Calculated properties

bare Co(0001), S atom (in C4H4S; bonded to C, and to 2 Co of the surface) of reacted thiophene (rearranged), coverage 1.19 per nm² by r²SCAN on r²SCAN+rVV10 geometries (remark: other products may be lower) → Bader atomic charge q(S) in the electronic ground state -0.21 e, final-state Bader charge of S, including the core-hole charge -0.28 e, change in adsorbate Bader electron population from the ground state to the core-hole state (overestimates electron transfer) 0.89
tetragonal BaTiO3 in P4mm, Y on Ti's site by r²SCAN with HSE06 band edges (remark: the perfect host is probably unstable at 0 K; a further charge may be stable; this method missed its lab check) → upper limit of the stable charge-state range 0.00 e, minimum stable charge q_min -1 e
gas-phase ion-pair formation e⁻ + CF3COMe → CF3⁻ + CH3CO⁺ + e⁻, parent molecule: 1,1,1-trifluoroacetone by ωB97M-V//ωB97X-D3(BJ) (remark: not checked against measurements) → thermodynamic energy threshold E_thr at 0 K 8.72 eV
(Ta_MoV_S) pair in suspended monolayer 2H-MoS2 by HSE06 (remark: a lower bound, as the guest's own compounds aren't counted; not checked against measurements) → E^f(q = 0) at the Mo-rich limit, Ta chemical potential set by bulk bcc Ta 0.90 eV, E^f(q = 0) at the S-rich limit, Ta chemical potential set by bulk bcc Ta -0.56 eV